First-principles data

* orthorhombic PdS2, scheme: MBD-FI, parts: layers: HSE06+MBD-FI (on r²SCAN+rVV10's structures) interlayer binding energy (HSE06+MBD-FI) 24.0 meV Å⁻²
* Al4SnO8 [C2/m]: r2SCAN E_form -2.88 eV per atom
* Ir2FeGa(331) surface [No. 225]: r2SCAN vacuum work function 4.83 eV
* Ba8Sr7Pb(O2)16 [No. 1]: r2SCAN bulk modulus B_0 73 GPa
* Cu3Ge2Ta2O12 [No. 201]: r²SCAN+U (remark: the magnetic order is undecided) magnetic moment per atom 0.00 μB per atom
* Fe4RhPt4B [No. 1]: r2SCAN volume 13.4 Å3/atom
* Pd2CuAg [No. 123]: r2SCAN E_form -0.09 eV per atom
* Ti4NiAg5 [No. 123]: r2SCAN bulk modulus B_0 118 GPa
* (COS)(CO2)5 [No. 4]: r²SCAN+rVV10 shear modulus 4 GPa, Young's modulus (Y) 11 GPa
* CuI [Cmcm], (021) surface: r²SCAN+rVV10 (remark: perhaps lowered by a distortion) E_surf 0.16 J m-2
* Pd4Be3P [No. 123]: r2SCAN density 7.70 g cm⁻³, formation energy with respect to competing phases 51 meV/atom, atomization energy per atom 4.40 eV per atom, electronic DOS g(E_F) 0.27 per eV per atom
* NiCu4Zn4 [No. 139]: r2SCAN E_form -0.10 eV per atom